Computed values

We ran r2SCAN meta-GGA on HfTe₄ (space group P4/mcc) and found that its κ-weighted median phonon MFP (r2SCAN, BTE, 300 K) is 42.6 nm and its four-phonon contribution to the total scattering rate of heat-carrying phonons at 300 K (BTE, r2SCAN) is 3.0 %.
We ran Boltzmann equation in r²SCAN on chalcopyrite copper aluminium diselenide and found that its wave-like tunneling fraction of the lattice thermal conductivity at 300 K from the Boltzmann transport equation with r2SCAN is 1.96 %, its lattice thermal conductivity anisotropy ratio κ_max/κ_min at 300 K (BTE, r2SCAN) is 1.09, its smallest principal value of the lattice thermal conductivity tensor at 300 K from the Boltzmann transport equation with r²SCAN is 5.56 W/(m K), its mean fractional phonon linewidth at T = 300 K from r²SCAN Boltzmann transport calculations is 1.75 % and its mean phonon thermal conductivity at 300 K calculated with the r2SCAN functional is 5.7 W/(m K).
We ran r2SCAN meta-GGA on La₃Ag₂Tl (space group P3̄m1) and found that its ρ_calc is 7.97 g/cm3, its E_compound − E_competing phases is 18 meV per atom, its atomisation energy per atom is 3.63 eV per atom and its N(E_F) is 0.83 per eV per atom.
When SrCa₂Y₆O₁₂ (space group P6̄) is calculated with r2SCAN meta-GGA, the magnetization M is 0.00 μB/atom.